DFT results

Task: estimate the PBEsol result for GaInCu2O4 (No. 164) (+2% uniaxial strain along [0001], other dimensions held) (remark: doubtful).
Answer: hole mass (harmonic mean over directions) 3.184 m_e

Q: What does PBEsol give for rock-salt LaSb (No. 225) (+2% biaxial strain in the (001) plane)?
A: The energy relative to the unstrained cell is 11.53 meV/atom and the mean in-plane stress, positive in tension is 2.749 GPa.

Task: estimate the HSE06@PBE result for CdMg3Se4 (No. 215).
Answer: theoretical band gap 2.79 eV

Q: What does PBEsol give for a sheet of SnZnSSe (+1% uniaxial strain in its plane, at right angles to a shortest lattice vector)?
A: The lattice constant a is 3.914 Å, the lattice constant b is 4.638 Å, the mean distance to the nearest neighbour is 2.400 Å, the height between the outermost atoms is 2.611 Å, the shortest distance from S to its first shell of neighbours is 2.278 Å and the longest distance from S to its first shell of neighbours is 2.278 Å.